First-principles data

Compound & Symmetry & System & Method & Result \\
\hline
Sr-Ca-Cd compound SrCa$_2$Cd & P4mm & - & PBEsol & basal-plane resistivity scaling figure of merit (ρ$_{0λ}$) 18.68 10⁻¹⁶ Ω m²; ρ$_0$ × λ (∥ c) 17.56 10⁻¹⁶ Ω m²; Voigt-Reuss-Hill Poisson ratio ν$_{VRH}$ 0.268; longitudinal sound velocity v$_l$ (polycrystalline) 3.400 km s⁻¹; polycrystalline shear wave velocity 1.915 km s⁻¹; Debye temperature (elastic) 191.7 K \\
Ta-Ni compound TaNi & P4/mmm & - & r2SCAN & basal-plane resistivity scaling figure of merit (ρ$_{0λ}$) 5.429 10⁻¹⁶ Ω m²; ρ$_0$ × λ (∥ c) 6.423 10⁻¹⁶ Ω m² \\
Ti-Ru compound Ti$_3$Ru & P4/mmm & - & PBEsol & basal-plane resistivity scaling figure of merit (ρ$_{0λ}$) 6.967 10⁻¹⁶ Ω m²; ρ$_0$ × λ (∥ c) 11.29 10⁻¹⁶ Ω m² \\
rock-salt HfN & Fm-3m & +1% biaxial strain in the (111) plane & r²SCAN+D3(BJ)-ATM+SOC & basal-plane resistivity scaling figure of merit (ρ$_{0λ}$) 6.873 10⁻¹⁶ Ω m²; ρ$_0$ × λ (∥ c) 6.951 10⁻¹⁶ Ω m²; strain energy 3.472 meV atom⁻¹; average of the two in-plane principal stresses (tension taken as positive) 4.760 GPa \\